DFT results

RPBE predicts that the bcc W Σ5 (310)[001] symmetrical tilt grain boundary containing Ru (number of solute atoms per unit GB area = 1.26 nm⁻²) (remark: the same calculation in r2SCAN missed its lab check) has an impurity segregation energy at its preferred segregation site, relative to its preferred site in bulk tungsten (negative if bound) of -0.96 eV.
r2SCAN with HSE06 band edges gives interstitial P in cubic La2O3 (Ia-3) (remark: a lower state may be missing; r2SCAN misplaces the host's 4f levels; an unsure finite-size correction; the host's gap may be too narrow) a (5+/3+) transition level above the valence band of 2.37 eV and a (5+/3+) transition level below the conduction band of 2.56 eV.
PBEsol on HSE06 geometries predicts that Ga on Al's site next to a vacancy of O in theta-Al2O3 (C2/m) (charge -1, spin 1/2, on the Al site with 4 O at a mean 1.77 Å and the O site with 3 Al at a mean 1.79 Å, about C1 symmetry, nucleus: Al with 3 O at 1.81 to 1.88 Å and 1 Ga at 2.42 Å, 2.99 Å from the atom with the most spin) (remark: the isotropic part lacks core polarization) has a ²⁷Al isotropic hyperfine coupling constant of 18.8 MHz and a ²⁷Al dipolar hyperfine coupling b (A_∥ = a_iso + 2b) of 15.7 MHz.
RPBE predicts that tetragonal niobium trialuminide (I4/mmm) (D022 structure, uniaxial tension along [001] at a constant hydrostatic pressure of 4 GPa, all other stress components relaxed, stress and strain measured from the hydrostatic state) (remark: past the first instability in r2SCAN) has a true stress at 32.5% tensile strain of 31.4 GPa.
PBE0-D3(BJ)/SMD//B3LYP-D4 with no outer waters gives the aqueous conversion of [WOF4(H2O)]⁻ (distorted octahedral, doublet) to [WOF4]⁻ (square pyramidal, doublet) (balanced with H2O(l)) (remark: not checked against measurements) a standard Gibbs energy change at 25 °C of 5.3 kJ mol⁻¹.
DFT-r2SCAN gives a defect pair of a sulfur-on-carbon substitution and interstitial oxygen in 4H-silicon carbide (4H phase, q = 0, C lattice site with 4 C–Si distances of 1.89 Å) (remark: such values missed their lab check; the frozen core may make Si's shifts 10 to 20% too large) a ΔE_B(Si 2p) relative to the perfect crystal (initial state, mean of 2 atoms 4.3 Å from the defect centre) of -0.36 eV.
DFT-r2SCAN predicts that an O atom (of a hydroxyl; neighbours In at 2.18 Å (which has 5 O), In at 2.18 Å (6 O); H at 0.968 Å; 0.97 Å from the defect) at interstitial H (charge -1; as a hydroxyl; nearest metals In at 2.5 Å, In at 2.6 Å, In at 2.7 Å, Ga at 2.8 Å and Ga at 3.1 Å) in amorphous oxide of In and Ga in the atomic ratio 2:1 (remark: not checked against measurements; a learned potential made the glass; metals trap two of the electrons, and in HSE06 such forms are almost never as stable as charge +1; includes a lasting rearrangement of the glass; without the cell's charged background, about 0.2 eV higher per unit of positive charge; with the core hole its sign may differ) has an initial-state O 1s core-level binding energy shift relative to the O average in the defect-free film of 0.67 eV and an O 1s binding energy shift in the initial-state approximation, relative to the same atom without the defect of 1.41 eV.
PBEsol (partly with r2SCAN force constants) + T-matrix gives N on O's site in α-Ga2O3 (R-3c) (charge -1) (remark: not checked against measurements; the defect's scattering is probably a little low; a charged defect's resonance can depend on the cell's size) a first (lowest) phonon-scattering resonance frequency, from phase shifts, whether sharp or broad of 7.9 THz.
DD-PBE0 on HSE06 geometries predicts that Ga on Sn's site next to Nb on Sn's site in rutile SnO2 (P42/mnm) (charge +1, spin 1/2, about Cs symmetry, nucleus: Ga with 5 O at 1.91 to 2.17 Å, part of the defect, 2.17 Å from the atom with the most spin) (remark: the isotropic part lacks core polarization) has a Fermi contact term for ⁶⁹Ga of -33.9 MHz and a ⁶⁹Ga anisotropic hyperfine parameter b (A∥ = a + 2b) of 0.85 MHz.
ωB97X-D3(BJ) predicts that the complex between the products Zn(CH3CH)(C2H5) and OH of the gas-phase Zn(C2H5)2 + O abstraction reaction (triplet state) has a C–H distance (bond broken in the reaction) of 4.14 angstrom, a Mayer bond index of the C-H bond that the reaction cleaves of 0.00, a distance between the O and H atoms that become bonded in the reaction of 0.96 angstrom and a MBO of the O–H bond that forms in the reaction of 0.96.
LAK on r2SCAN geometries gives a Ga atom (bonded to 6 O at 1.92 to 2.33 Å) in amorphous In-Ga-Zn-O (In:Ga:Zn = 3:1:1) (melt-quench model no. 8, without defects) (remark: such values missed their lab check; a learned potential made the glass) a ⁷¹Ga quadrupole coupling C_Q (eQV_zz/h) of 17.0 MHz.
optB86b-vdW on r2SCAN geometries predicts that Ta migration by the interstitial mechanism in ZrC (Fm-3m) (remark: not checked against measurements) has an activation energy for migration in three dimensions of 1.61 eV and a highest saddle-point energy along the Ta diffusion path relative to bulk Ta of 10.15 eV.
HISS predicts that Bi on Si's site next to Pt on Si's site in diamond cubic Si (Fd-3m) (net spin 1 μB at charge 0 and 0 μB at charge -1, in a metastable form at charge -1) (remark: the spin is unsure; such barriers missed their lab check, and real ones can be far lower) has a nonradiative electron capture barrier in the Marcus approximation, charge state 0 before capture of 0.21 eV.
ωB97X-D3(BJ) predicts that the gas-phase protolysis Rh(acac)(cod) + HN(CH3)2 → Rh(N(CH3)2)(cod) + Hacac (Hacac: acetylacetone (enol), acac: acetylacetonate, cod: 1,5-cyclooctadiene) has a ΔS of reaction at 1 bar and 298 K of 24.2 J/(mol K) and a ZPE correction to ΔH_rxn of -6.8 kJ mol⁻¹.
ωB97M-V/SMD//B3LYP-D4 predicts that the aqueous-phase attack of the OH⁻ ion that cleaves the Si–N bond of SiF3-NHSiH3 (a cluster representing silicon nitride) (microsolvated by 4 extra waters, 1 mol/L etchant, associative route) (remark: this method missed its lab check) has an E_elec(RC) rel. to isolated reactants of -60.3 kJ mol⁻¹, a first-intermediate (adduct) electronic energy relative to the free reactants of -154.1 kJ mol⁻¹, a second-step (H transfer) transition-state electronic energy relative to the reactants at infinite separation of -80.7 kJ mol⁻¹, an electronic energy of the adduct intermediate IM2 with respect to the separated reactants of -88.5 kJ mol⁻¹, a ΔE(TS3, H transfer) relative to isolated reactants of -85.4 kJ mol⁻¹ and an E_el(INT3, adduct) − E_el(separated reactants) of -114.4 kJ mol⁻¹.
ωB97M-V//ωB97X-D3(BJ) predicts that gaseous TiCl4(PH3) (name: tetrachloro(phosphine)titanium) has a change in anion energy upon optimization from the neutral structure to loosely bound fragments of -0.52 eV.
PBEsol on HSE06 geometries gives a defect pair of a cadmium-on-gallium substitution and interstitial fluorine in wurtzite gallium nitride (charge -1, spin 1/2, about C1 symmetry, nucleus: Ga with 4 N at 1.88 to 1.95 Å, 1.88 Å from the atom with the most spin) a ⁶⁹Ga quadrupole coupling constant of 17.0 MHz and a ∫(ρ↑ − ρ↓) dV over the atom's Voronoi cell of 0.004 electrons.
DFT-r2SCAN gives a Ga atom (with a share of the trapped electrons; neighbours O at 1.96, 1.96 and 1.96 Å; nearest metal In at 2.67 Å; 1.53 Å from the defect) at an O vacancy with one H 2.0 Å away (charge -1; as H on metal; the missing O was bonded to 1 In and 2 Ga; the metals nearest to the vacant site are Ga at 1.5 Å, In at 1.6 Å, Ga at 2.3 Å, Ga at 3.3 Å and Zn at 3.6 Å) in amorphous In-Ga-Zn oxide (In:Ga:Zn = 1:4:1) (remark: a learned potential made the glass; metals trap two of the electrons, and in HSE06 such forms are almost never as stable as charge +1) a change in s-orbital occupation in the atomic sphere relative to the same atom in the defect-free structure of 0.12.
DFT-r2SCAN predicts that a substitutional tantalum dopant in hexagonal ruthenium (P63/mmc) (96 atoms in the defect-free supercell) has a μ(Ta) of 0.00 μ_B.
DFT-PBEsol predicts that the band of the rock of CH3 bonded to C (mixed with the wag of CH2 bonded to C and Mo; the lower in wavenumber of 2 such; one mode per cell) at the reacting site after the step O-MoCl4* + BEt3 → O-MoEtCl3* + BEt2Cl (earlier: MoCl5 binds at O-H and loses Cl as HCl) on Q³ α-cristobalite SiO2(101) surface (4.9 SiOH nm⁻²) (slab model with a cell area of 1.6 nm²) (remark: such values missed their lab check in r2SCAN+rVV10; the product may have lower forms) has a harmonic wavenumber of 849 cm⁻¹.
PBEsol on r2SCAN geometries gives B on Ta's site in amorphous Ta4N (mean over sites) (remark: not checked against measurements; a learned potential made the glass) a substitutional defect formation energy (bulk B and bulk Ta reservoirs) of 0.92 eV.
DFT-PBEsol gives anatase-type TiO2 containing 2 interstitial H and 1 Ti-site Pb for every 16 formula units (space group C2, fully optimized lattice, most stable atomic arrangement found, axes referred to ideal anatase with a ≤ b) (remark: the same calculation in r2SCAN+rVV10 missed its lab check) a soft-mode wavenumber along a of 244 cm⁻¹, a frequency of the b-polarised soft phonon of 244 cm⁻¹, a polar soft-mode frequency ω_SM along c of 156 cm⁻¹, a soft-mode share of the a-axis lattice permittivity of 0.14, a Δε_soft/ε_ion along b of 0.14 and a soft-mode fraction of the ionic dielectric tensor component ε_ion,cc of 0.10.
LAK on r2SCAN geometries predicts that an O atom (neighbours Ga at 1.84 Å (which has 3 O), Ga at 1.87 Å (5 O), In at 2.18 Å (5 O); 3.15 Å from the defect) at an O vacancy holding one H (charge 0; as H on metal; the missing O was bonded to 1 In and 2 Ga; nearest metals Ga at 1.8 Å, In at 2.1 Å, Ga at 2.8 Å, In at 3.5 Å and Ga at 3.7 Å) in amorphous oxide of In and Ga in the atomic ratio 1:1 (remark: a learned potential made the glass; it may ionize in a larger cell; this form is never the stable one in HSE06) has an integrated s spin density within the atom's PAW sphere of 0.007 electrons and a p-projected spin density integrated over the atomic PAW sphere of 0.056 electrons.
harmonic transition-state theory on RPBE//rev-vdW-DF2 predicts that the reaction C2H2* → 2 CH* on Si-terminated HfSi(210) (axes b < c < a) has a base-10 logarithm of the forward reaction rate constant in s⁻¹ at 200 °C of 0.6, a base-10 logarithm of the forward reaction rate constant in s⁻¹ at 300 °C of 2.9, a base-10 logarithm of the forward reaction rate constant in s⁻¹ at 400 °C of 4.5, a log10(k_rev/s⁻¹) at 300 °C, per site at unit coverages of 1.6 and a log10 of the reaction probability per incident gas molecule at 300 °C of -0.7.
DD-PBE0 on HSE06 geometries predicts that a defect pair of an aluminum-on-hafnium substitution and a fluorine-on-oxygen substitution in ferroelectric orthorhombic hafnium oxide (charge -1, spin 1/2, on the O site with 3 Hf at a mean 2.10 Å, about C1 symmetry, nucleus: Hf with 7 O at 2.06 to 2.27 Å, 3.46 Å from the atom with the most spin) (remark: hardly checked against measurements for such a metal; this charge is never the stable one; the electron may be partly the host's own; the orbital term is left out, and may be large; the isotropic part lacks core polarization) has an isotropic hyperfine coupling constant of ¹⁷⁷Hf of -9.05 MHz and a dipolar ¹⁷⁷Hf hyperfine coupling constant T (A∥ = a_iso + 2T) of 1.87 MHz.
RPBE//rev-vdW-DF2 predicts that SiH4* dissociation to SiH3* + H* on the (111) face of Si-terminated CoSi2 carrying 6.3 CH2CHCH2 per nm² (periodic surface cell of 1.12 square nanometres) (remark: the barrier may be too high, as the path starts above the reactants' lowest state; the surface itself rearranges; the layer rearranges into a higher form than its reference, and a lower one may exist; the search may have missed a lower arrangement of the layer; the barrier may be too low, as DFT didn't follow the whole path) has an E_TS − E(gas-phase reactant) of 2.89 eV.
r2SCAN+rVV10 gives 6-layer WSe2 film, AbA–CaC–BcB–CaC–AbA–BcB stacked from the bottom (bottom-up stacking notation, uppercase anions) (remark: not checked against measurements) a Γ-point valence band edge referenced to the upper vacuum level of -5.136 eV, a layer-resolved VBM weight (layer 1, numbered bottom to top) of 1 %, a layer-resolved VBM weight (layer 2, numbered bottom to top) of 5 %, a layer-resolved VBM weight (layer 3, numbered bottom to top) of 12 %, a layer-resolved VBM weight (layer 4, numbered bottom to top) of 29 % and a layer-resolved VBM weight (layer 5, numbered bottom to top) of 39 %.
ωB97M-V/C-PCM//B3LYP-D4 gives the aqueous cleavage of the Si-Si bond of SiF3-SiH2OH (a cluster model of silicon) by OH⁻ (3 further explicit waters, etchant at 1 mol/L, associative path) (remark: this method missed its lab check) a relative Gibbs energy of the post-reaction complex (25 °C, separated reactants as zero) of -207.2 kJ mol⁻¹.
harmonic transition-state theory on r2SCAN+rVV10//rev-vdW-DF2 gives MoO2F2* dissociation to MoOF2* + O* on Zn/Mo(110) with 14.3 Zn atoms/nm² (periodic surface cell of 1.12 square nanometres) (remark: the same calculation in rev-vdW-DF2 missed its lab check on clean surfaces' barriers; the barrier may be too high, as the path starts above the reactants' lowest state; may be too fast, as any rise to the separated fragments isn't counted) a base-10 logarithm of the forward reaction rate constant in s⁻¹ at 200 °C of -4.6, a base-10 logarithm of the forward reaction rate constant in s⁻¹ at 300 °C of -1.5, a base-10 logarithm of the forward reaction rate constant in s⁻¹ at 400 °C of 0.7 and a log10 of the reaction probability per incident gas molecule at 300 °C of -4.5.
harmonic transition-state theory on r2SCAN+rVV10//rev-vdW-DF2 predicts that the dissociation of adsorbed TaF5 into adsorbed TaF4 and F on the H-covered, Al-terminated Al3Ta(110) surface (17.2 H nm⁻²) (periodic surface cell of 1.4 square nanometres) (remark: the same calculation in rev-vdW-DF2 missed its lab check on clean surfaces' barriers; the surface itself rearranges; the search may have missed a lower arrangement of the layer; may include a further rebuilding of the surface; may be too fast, as any rise to the separated fragments isn't counted) has a base-10 logarithm of the forward reaction rate constant in s⁻¹ at 200 °C of 4.2, a base-10 logarithm of the forward reaction rate constant in s⁻¹ at 300 °C of 5.6 and a base-10 logarithm of the forward reaction rate constant in s⁻¹ at 400 °C of 6.5.
rev-vdW-DF2//r2SCAN+rVV10 gives the reaction ZnEt2 → ZnEt* + Et* (dissociative adsorption) on clean ZnO(10-10) (wurtzite) (1.34 nm² simulation cell) (remark: not checked against measurements) an adsorption energy of the reactant before it reacts (negative values mean binding) of -1.35 eV, a reaction energy ΔE, separated reactants → product of -1.39 eV and an E_rxn at the most stable site found (product vs. separated reactants) of -1.48 eV.
DD-PBE0 on HSE06 geometries predicts that P on Ge's site next to P on Si's site in zinc-blende SiGe (F-43m) (an ordered alloy, charge +1, spin 1/2, about C3v symmetry, nucleus: Ge with 4 Si at 2.40 Å, 6.19 Å from the atom with the most spin, mean of 3 alike) has a ∫(ρ↑ − ρ↓) dV over the atom's Voronoi cell of 0.017 electrons.